Simulation summary

- rutile phase of TiO2, (101) film strained 50% of the way to the lattice of IrO2, space group P21/c, the ideal rutile cell's axes, single domain at 0 K and fixed strain: PBEsol (remark: the same calculation in r2SCAN+rVV10 missed its lab check; functionals disagree over twofold along one direction; undoped rutile TiO2 comes out much too soft) smallest principal static dielectric constant ε_s,min 285, principal static dielectric constant ε_2 (ε_1 ≤ ε_2 ≤ ε_3) 410, maximum principal static relative permittivity 920
- Ba-substituted perovskite SrTiO3 (1 Ba on Sr sites per 4 formula units), (001) film at 0% biaxial strain, space group Pm, pseudocubic axes a ≤ b, single domain at 0 K and fixed strain: r2SCAN+rVV10 with PBEsol's Born charges and ε∞ (remark: this method missed its lab check; functionals disagree over twofold along one direction; for one orientation of the dopants; the cell is polar, so this may be a frozen ferroelectric's response; omits the quantum motion that keeps real SrTiO3 non-polar) smallest principal static dielectric constant ε_s,min 114, principal static dielectric constant ε_2 (ε_1 ≤ ε_2 ≤ ε_3) 247, maximum principal static relative permittivity 285
- rutile TiO2, (101) film strained 25% of the way to the lattice of MoO2, space group P1, the ideal rutile cell's axes, single domain at 0 K and fixed strain: PBEsol (remark: the same calculation in r2SCAN+rVV10 missed its lab check; its symmetry isn't settled; undoped rutile TiO2 comes out much too soft) smallest principal static dielectric constant ε_s,min 182, principal static dielectric constant ε_2 (ε_1 ≤ ε_2 ≤ ε_3) 216, maximum principal static relative permittivity 660
- rutile-type TiO2 with 1 Be and 2 Ta substituted on the Ti sublattice per 16-formula-unit cell, most stable configuration found, fully relaxed cell, monoclinic Cm, parent rutile axes with a ≤ b, monodomain, constant strain, T = 0 K: LDA (remark: the same calculation in r2SCAN+rVV10 missed its lab check; the rutile cell is partly reconstructed; the rutile cell can't hold a distortion that may lower it; the cell is polar, so this may be a frozen ferroelectric's response; undoped rutile TiO2 comes out much too soft) smallest principal static dielectric constant ε_s,min 94.3, principal static dielectric constant ε_2 (ε_1 ≤ ε_2 ≤ ε_3) 108, maximum principal static relative permittivity 173
- rutile phase of TiO2, (101) film strained 50% of the way to the lattice of SnO2, space group P1, the ideal rutile cell's axes, single domain at 0 K and fixed strain: r2SCAN+rVV10 with PBEsol's Born charges and ε∞ (remark: this method missed its lab check; its symmetry isn't settled; undoped rutile TiO2 comes out much too soft) smallest principal static dielectric constant ε_s,min 140, principal static dielectric constant ε_2 (ε_1 ≤ ε_2 ≤ ε_3) 172, maximum principal static relative permittivity 451
- rutile TiO2 with 1 Ca for Ti and 2 Ta for Ti in 16 formula units, lowest arrangement found, stress-free, space group P1, the ideal rutile cell's axes a ≤ b, single domain at 0 K and fixed strain: LDA (remark: the same calculation in r2SCAN+rVV10 missed its lab check; the rutile cell can't hold a distortion that may lower it; functionals disagree on how polar it is; the cell is polar, so this may be a frozen ferroelectric's response; undoped rutile TiO2 comes out much too soft) smallest principal static dielectric constant ε_s,min 129, principal static dielectric constant ε_2 (ε_1 ≤ ε_2 ≤ ε_3) 246, maximum principal static relative permittivity 449
- rutile-type TiO2 with 1 Sr and 2 Ta substituted on the Ti sublattice per 8-formula-unit cell, most stable configuration found, fully relaxed cell, monoclinic Cm, parent rutile axes with a ≤ b, monodomain, constant strain, T = 0 K: PBEsol (remark: the same calculation in r2SCAN+rVV10 missed its lab check; the cell is polar, so this may be a frozen ferroelectric's response; undoped rutile TiO2 comes out much too soft) smallest principal static dielectric constant ε_s,min 12.3, principal static dielectric constant ε_2 (ε_1 ≤ ε_2 ≤ ε_3) 35.0, maximum principal static relative permittivity 53.0
- perovskite CaGeO3, stress-free, space group Pnma, pseudocubic axes a ≤ b ≤ c, single domain at 0 K and fixed strain: LDA smallest principal static dielectric constant ε_s,min 16.8, principal static dielectric constant ε_2 (ε_1 ≤ ε_2 ≤ ε_3) 17.9, maximum principal static relative permittivity 18.0
- CaTiO3 crystallized in a perovskite lattice, (110) film at +2% biaxial strain, space group Pna21, pseudocubic axes a ≤ b, single domain at 0 K and fixed strain: r2SCAN+rVV10 with PBEsol's Born charges and ε∞ (remark: this method missed its lab check; the cell is polar, so this may be a frozen ferroelectric's response; r2SCAN+rVV10 overestimates undoped CaTiO3's permittivity) smallest principal static dielectric constant ε_s,min 72.9, principal static dielectric constant ε_2 (ε_1 ≤ ε_2 ≤ ε_3) 218, maximum principal static relative permittivity 250
- rutile-type TiO2 with 1 Al and 1 Sb substituted on the Ti sublattice per 8-formula-unit cell, lowest-energy config. found, zero-stress cell, s.g. Imm2, ideal-rutile axes a ≤ b, monodomain, const. strain, 0 K: r2SCAN+rVV10 with PBEsol's Born charges and ε∞ (remark: this method missed its lab check; functionals disagree on whether it's polar; undoped rutile TiO2 comes out much too soft) smallest principal static dielectric constant ε_s,min 80.4, principal static dielectric constant ε_2 (ε_1 ≤ ε_2 ≤ ε_3) 108, maximum principal static relative permittivity 424
- GdScO3 crystallized in a perovskite lattice, (001) film coherently strained by -3% in plane, P21/m, pseudocubic frame with a ≤ b, monodomain at 0 K and fixed strain: LDA (remark: not checked against measurements) smallest principal static dielectric constant ε_s,min 18.5, principal static dielectric constant ε_2 (ε_1 ≤ ε_2 ≤ ε_3) 28.2, maximum principal static relative permittivity 30.8
- a (110) superlattice of rock-salt MgO and BeO, 4 and 2 cation planes in turn, stress-free, space group P21, pseudocubic axes a ≤ b, single domain at 0 K and fixed strain: PBEsol (remark: not checked against measurements; r2SCAN+rVV10 misses the rise in permittivity seen in real (Be,Mg)O films) smallest principal static dielectric constant ε_s,min 7.46, principal static dielectric constant ε_2 (ε_1 ≤ ε_2 ≤ ε_3) 12.2, maximum principal static relative permittivity 12.4
- rutile-type TiO2 with 2 In and 2 Sb substituted on the Ti sublattice per 8-formula-unit cell, most stable configuration found, fully relaxed cell, monoclinic Cm, parent rutile axes with a ≤ b, monodomain, constant strain, T = 0 K: PBEsol (remark: the same calculation in r2SCAN+rVV10 missed its lab check; a very soft mode makes the permittivity uncertain along one axis; functionals disagree over twofold along one direction; functionals disagree on whether it's polar; the cell is polar, so this may be a frozen ferroelectric's response; undoped rutile TiO2 comes out much too soft) smallest principal static dielectric constant ε_s,min 20.8, principal static dielectric constant ε_2 (ε_1 ≤ ε_2 ≤ ε_3) 26.9, maximum principal static relative permittivity 276
- (Gd + F)-doped rutile TiO2 (8-f.u. cell, 1 Ti replaced with Gd, 1 O replaced with F), energetically most favorable arrangement found, no external stress, P1 space group, axes of the rutile parent cell with a ≤ b, single-domain fixed-cell response at 0 K: LDA (remark: the same calculation in r2SCAN+rVV10 missed its lab check; the cell is polar, so this may be a frozen ferroelectric's response; undoped rutile TiO2 comes out much too soft) smallest principal static dielectric constant ε_s,min 49.3, principal static dielectric constant ε_2 (ε_1 ≤ ε_2 ≤ ε_3) 63.2, maximum principal static relative permittivity 83.4
- periodic stack of TiO2 and SiO2 (110) layers sharing one rutile lattice, 1 and 1 cation planes in turn, stress-free, space group Pmm2, the ideal rutile cell's axes a ≤ b, single domain at 0 K and fixed strain: LDA (remark: the same calculation in r2SCAN+rVV10 missed its lab check; the cell is polar, so this may be a frozen ferroelectric's response; undoped rutile TiO2 comes out much too soft) smallest principal static dielectric constant ε_s,min 24.4, principal static dielectric constant ε_2 (ε_1 ≤ ε_2 ≤ ε_3) 34.0, maximum principal static relative permittivity 42.1
- rutile TiO2, (101) film at +0.5% biaxial strain, space group P1, the ideal rutile cell's axes, single domain at 0 K and fixed strain: r2SCAN+rVV10 with PBEsol's Born charges and ε∞ (remark: this method missed its lab check; its symmetry isn't settled; undoped rutile TiO2 comes out much too soft) smallest principal static dielectric constant ε_s,min 305, principal static dielectric constant ε_2 (ε_1 ≤ ε_2 ≤ ε_3) 341, maximum principal static relative permittivity 590
- anatase cell of 8 TiO2 units in which zinc replaces 1 of the titanium atoms and 1 oxygen atom is missing, T = 0 K, single domain, strain fixed at the zero-stress geometry, most favorable configuration found, SG Cm, ideal anatase cell axes, a ≤ b: PBEsol (remark: the same calculation in r2SCAN+rVV10 missed its lab check; the cell is polar, so this may be a frozen ferroelectric's response) smallest principal static dielectric constant ε_s,min 23.4, principal static dielectric constant ε_2 (ε_1 ≤ ε_2 ≤ ε_3) 39.2, maximum principal static relative permittivity 60.3
- layered Ruddlesden-Popper perovskite Sr5Ti4O13, (001) film at -1% biaxial strain, space group Ccce, the ideal Ruddlesden-Popper cell's axes a ≤ b, single domain at 0 K and fixed strain: LDA (remark: the same calculation in r2SCAN+rVV10 missed its lab check) smallest principal static dielectric constant ε_s,min 51.8, principal static dielectric constant ε_2 (ε_1 ≤ ε_2 ≤ ε_3) 117, maximum principal static relative permittivity 121
- TiO2 (anatase, 8 f.u. cell, 5 Ge in place of Ti), SG P2, 1 SQS cell, unstressed, ideal-anatase axes a ≤ b, 1 domain, 0 K, const. strain: LDA (remark: the same calculation in r2SCAN+rVV10 missed its lab check) smallest principal static dielectric constant ε_s,min 12.8, principal static dielectric constant ε_2 (ε_1 ≤ ε_2 ≤ ε_3) 17.4, maximum principal static relative permittivity 18.9
- Ga-doped rutile TiO2 with 1 Ga replacing Ti and 1 interstitial H per 16 formula units, energetically most favorable arrangement found, no external stress, P1 space group, axes of the rutile parent cell with a ≤ b, single-domain fixed-cell response at 0 K: PBEsol (remark: the same calculation in r2SCAN+rVV10 missed its lab check; the rutile cell can't hold a distortion that may lower it; a very soft mode makes the permittivity uncertain along one axis; functionals disagree over twofold along one direction; the cell is polar, so this may be a frozen ferroelectric's response; undoped rutile TiO2 comes out much too soft) smallest principal static dielectric constant ε_s,min 160, principal static dielectric constant ε_2 (ε_1 ≤ ε_2 ≤ ε_3) 224, maximum principal static relative permittivity 690
- perovskite SrTiO3 with 4 Ba for Sr in 8 formula units, one quasi-random cell, (001) film at +2% biaxial strain, space group Ama2, pseudocubic axes a ≤ b, single domain at 0 K and fixed strain: LDA (remark: the same calculation in r2SCAN+rVV10 missed its lab check; for one orientation of the dopants; the cell is polar, so this may be a frozen ferroelectric's response; omits the quantum motion that keeps real SrTiO3 non-polar) smallest principal static dielectric constant ε_s,min 37.0, principal static dielectric constant ε_2 (ε_1 ≤ ε_2 ≤ ε_3) 69.5, maximum principal static relative permittivity 95.2
- rock-salt MgO with 1 Be for Mg in 16 formula units, (001) film at -2% biaxial strain, space group Cm, pseudocubic axes a ≤ b, single domain at 0 K and fixed strain: PBEsol (remark: the same calculation in r2SCAN+rVV10 missed its lab check; r2SCAN+rVV10 misses the rise in permittivity seen in real (Be,Mg)O films) smallest principal static dielectric constant ε_s,min 9.31, principal static dielectric constant ε_2 (ε_1 ≤ ε_2 ≤ ε_3) 10.2, maximum principal static relative permittivity 13.0
- a (111) superlattice of perovskite SrTiO3 and CaHfO3, 2 and 2 cation planes in turn, stress-free, space group R3, pseudocubic axes a ≤ b ≤ c, single domain at 0 K and fixed strain: PBEsol (remark: the same calculation in r2SCAN+rVV10 missed its lab check; the cell is polar, so this may be a frozen ferroelectric's response; omits the quantum motion that keeps real SrTiO3 non-polar) smallest principal static dielectric constant ε_s,min 36.8, principal static dielectric constant ε_2 (ε_1 ≤ ε_2 ≤ ε_3) 39.4, maximum principal static relative permittivity 39.5
- rutile-type TiO2 with 1 Al and 1 Ta substituted on the Ti sublattice per 8-formula-unit cell, lowest-energy arrangement considered, +2% biaxial epitaxial strain, (001) film, space group Cm, ideal rutile axes ordered a ≤ b, single-domain state at 0 K with strain held fixed: LDA (remark: the same calculation in r2SCAN+rVV10 missed its lab check; the cell is polar, so this may be a frozen ferroelectric's response; undoped rutile TiO2 comes out much too soft) smallest principal static dielectric constant ε_s,min 88.4, principal static dielectric constant ε_2 (ε_1 ≤ ε_2 ≤ ε_3) 121, maximum principal static relative permittivity 137
- BaCeO3 crystallized in a perovskite lattice, Pnma, relaxed to zero stress, pseudocubic a ≤ b ≤ c, monodomain, T = 0 K, strain held fixed: LDA smallest principal static dielectric constant ε_s,min 24.1, principal static dielectric constant ε_2 (ε_1 ≤ ε_2 ≤ ε_3) 26.1, maximum principal static relative permittivity 26.2
- rutile TiO2 with 2 Lu for Ti and 1 O vacancy in 12 formula units, lowest arrangement found, stress-free, space group Pm, the ideal rutile cell's axes a ≤ b, single domain at 0 K and fixed strain: r2SCAN+rVV10 with PBEsol's Born charges and ε∞ (remark: this method missed its lab check; the rutile cell can't hold a distortion that may lower it; the cell is polar, so this may be a frozen ferroelectric's response; undoped rutile TiO2 comes out much too soft) smallest principal static dielectric constant ε_s,min 25.3, principal static dielectric constant ε_2 (ε_1 ≤ ε_2 ≤ ε_3) 55.5, maximum principal static relative permittivity 61.7
- SrTiO3 crystallized in a perovskite lattice, (111) film clamped to the lattice of LaNiO3, space group C2/m, pseudocubic axes a ≤ b ≤ c, single domain at 0 K and fixed strain: r2SCAN+rVV10 with PBEsol's Born charges and ε∞ (remark: this method missed its lab check; functionals disagree over twofold along one direction; omits the quantum motion that keeps real SrTiO3 non-polar) smallest principal static dielectric constant ε_s,min 167, principal static dielectric constant ε_2 (ε_1 ≤ ε_2 ≤ ε_3) 188, maximum principal static relative permittivity 388
- rutile TiO2 with 1 Hf for Ti in 8 formula units, (001) film at +2% biaxial strain, space group C2, the ideal rutile cell's axes a ≤ b, single domain at 0 K and fixed strain: r2SCAN+rVV10 with PBEsol's Born charges and ε∞ (remark: this method missed its lab check; functionals disagree on how polar it is; the cell is polar, so this may be a frozen ferroelectric's response; undoped rutile TiO2 comes out much too soft) smallest principal static dielectric constant ε_s,min 166, principal static dielectric constant ε_2 (ε_1 ≤ ε_2 ≤ ε_3) 186, maximum principal static relative permittivity 286
- Ca-doped rutile TiO2 with 1 Ca replacing Ti and 2 interstitial H per 8 formula units, most stable configuration found, fully relaxed cell, monoclinic Cm, parent rutile axes with a ≤ b, monodomain, constant strain, T = 0 K: LDA (remark: the same calculation in r2SCAN+rVV10 missed its lab check; undoped rutile TiO2 comes out much too soft) smallest principal static dielectric constant ε_s,min 29.8, principal static dielectric constant ε_2 (ε_1 ≤ ε_2 ≤ ε_3) 48.2, maximum principal static relative permittivity 93.0
- perovskite BaTiO3 with 1 N and 1 F both substituting for O per 8 formula units, single-domain Cm phase, lowest-energy configuration sampled, clamped at its stress-free lattice, 0 K, pseudocubic axes ordered a ≤ b ≤ c: r2SCAN+rVV10 with PBEsol's Born charges and ε∞ (remark: this method missed its lab check; functionals disagree over twofold along one direction; the cell is polar, so this may be a frozen ferroelectric's response) smallest principal static dielectric constant ε_s,min 26.2, principal static dielectric constant ε_2 (ε_1 ≤ ε_2 ≤ ε_3) 101, maximum principal static relative permittivity 153
- perovskite SrTiO3/SrSnO3 (001) superlattice, 1 and 1 cation planes in turn, stress-free, space group P1, pseudocubic axes a ≤ b, single domain at 0 K and fixed strain: PBEsol (remark: the same calculation in r2SCAN+rVV10 missed its lab check; functionals disagree on how polar it is; the cell is polar, so this may be a frozen ferroelectric's response; its symmetry isn't settled; omits the quantum motion that keeps real SrTiO3 non-polar) smallest principal static dielectric constant ε_s,min 29.7, principal static dielectric constant ε_2 (ε_1 ≤ ε_2 ≤ ε_3) 57.1, maximum principal static relative permittivity 87.5
- TiO2 (rutile phase, 8-f.u. supercell, 1 Ti replaced with Zr), monodomain P1 film, (101) orientation, epitaxially clamped to MoO2, axes of the rutile aristotype, constant-strain response at 0 K: PBEsol (remark: the same calculation in r2SCAN+rVV10 missed its lab check; for one orientation of the dopants; the cell is polar, so this may be a frozen ferroelectric's response; undoped rutile TiO2 comes out much too soft) smallest principal static dielectric constant ε_s,min 71.4, principal static dielectric constant ε_2 (ε_1 ≤ ε_2 ≤ ε_3) 182, maximum principal static relative permittivity 220